Crystal	Space group	Functional	Result
Ag2CuSbS4	I-42m	the study of doping limits (r2SCAN, against HSE06's band edges)	E_pin(p-type) − E_VBM -0.54 eV
NaTl4In5Se10	I4/mcm	the study of doping limits (r2SCAN+rVV10, against HSE06's band edges)	E_pin(p-type) − E_VBM -0.69 eV; n-type dopability limit below the conduction-band minimum (CBM) 0.30 eV
Ca3Cd(O2)4	P2	the study of doping limits (r2SCAN, against HSE06's band edges)	E_pin(p-type) − E_VBM -0.32 eV; n-type dopability limit below the conduction-band minimum (CBM) 3.04 eV
Li4CdSi2Te3Se4	No. 5	the study of doping limits (r2SCAN+rVV10, against HSE06's band edges)	E_pin(p-type) − E_VBM 0.84 eV; n-type dopability limit below the conduction-band minimum (CBM) 1.48 eV; lesser of the p-type doping limit above EV and the n-type doping limit below EC 0.84 eV